Calculated properties

Within r²SCAN, an In atom (bonded to 5 O; to 6 O without the defect; 2.41 Å from the defect) at an O vacancy (charge 0; the missing O was bonded to 1 In and 2 Ga; nearest metals Ga at 1.5 Å, Ga at 1.7 Å, In at 2.4 Å, In at 3.2 Å and Ga at 3.6 Å) in amorphous InGaZnO4 generated with a cooling rate of 3 K/ps (remark: such values missed their lab check, which had only other elements; a learned potential made the glass) is found to have a QCC C_Q for In-115 of 367 MHz and an electric field gradient asymmetry parameter of 0.44.